According to DFT (r2SCAN), MnAl2Sn in P4/nmm has a theoretical density of 5.46 g/cm^3, an energy above the lowest-energy combination of other phases of 68 meV per atom, a cohesive energy of 3.55 eV/atom and a Fermi-level density of states of 0.39 per eV per atom. At the r²SCAN+U+rVV10 level, orthorhombic Ga2TiO4Se in Pnma, #62 shows a theoretical density of 5.15 g/cm^3 and an energy above the lowest-energy combination of other phases of 58 meV per atom. At the r²SCAN+rVV10 level, NiHfTe4 in Pmn21 shows a theoretical density of 7.54 g/cm^3, an energy above the lowest-energy combination of other phases of 65 meV per atom, a cohesive energy of 4.15 eV/atom and a Fermi-level density of states of 0.38 per eV per atom. At the DFT (r2SCAN) level, monoclinic niobium carbide (Nb6C) in C2/m, #12 shows a theoretical density of 8.25 g/cm^3, an energy above the lowest-energy combination of other phases of 31 meV per atom, a cohesive energy of 6.82 eV/atom and a Fermi-level density of states of 0.98 per eV per atom. According to r²SCAN+rVV10, orthorhombic niobium iron nickel arsenide (NbFeNiAs) in Cmcm, #63 has a theoretical density of 8.43 g/cm^3, an energy above the lowest-energy combination of other phases of 60 meV per atom, a cohesive energy of 5.32 eV/atom and a Fermi-level density of states of 0.53 per eV per atom. According to DFT (r2SCAN), monoclinic silver tin arsenide (Ag3Sn6As) in P21/m, #11 has a theoretical density of 6.31 g/cm^3, an energy above the lowest-energy combination of other phases of 71 meV per atom, a cohesive energy of 3.05 eV/atom and a Fermi-level density of states of 0.25 per eV per atom. At the r²SCAN+U level, orthorhombic CrO(SO4) in P212121, #19 shows a theoretical density of 3.31 g/cm^3 and an energy above the lowest-energy combination of other phases of 78 meV per atom. According to r²SCAN+rVV10, monoclinic lanthanum chromium niobium oxide (LaCrNbO7) in P21/c, #14 (ISPIN = 1) has a theoretical density of 4.31 g/cm^3 and a cohesive energy of 6.25 eV/atom.